rubidium chromium sulfide RbCrS<sub>2</sub> (No. 160), +2% biaxial strain in (10-10), no Poisson relaxation
functional: rVV10+U
magnetic moment per atom: 0.75 μB per atom

Ti-Zn-Al compound TiZnAl<sub>2</sub> (No. 139)
functional: BEEF-vdW
bulk resistivity × MFP, basal plane: 9.644 10⁻¹⁶ Ω m²
product of resistivity and electron mean free path along the c direction: 9.381 10⁻¹⁶ Ω m²

Ti<sub>4</sub>BN<sub>3</sub> (No. 221)
functional: LDA
incompressibility: 289 GPa

NaCl-type HgS
functional: r²SCAN
density of states N(E) averaged over approximately E<sub>F</sub> ± 0.2 eV: 0.431 states/eV per atom
mean Fermi speed: 5.233 10⁵ m/s

Ti-Pt-Ag compound Ti<sub>6</sub>PtAg (No. 200)
functional: optB88-vdW
formation energy from the elements: -0.33 eV atom⁻¹

Al<sub>3</sub>In<sub>4</sub>Sb<sub>6</sub>As (No. 160)
functional: SCAN+rVV10
formation energy from the elements: -0.16 eV atom⁻¹

Sn<sub>6</sub>S<sub>2</sub>SeTe<sub>3</sub> (No. 12)
functional: mBJ
remark: doubtful: the gap is so narrow that the bands may be crossed or inverted
computed E<sub>g</sub> (direct): 0.076 eV

TiNiSi4 (P4/mmm), +1.6% biaxial strain in the (100) plane
functional: r²SCAN
atomic volume: 14.9 A^3/atom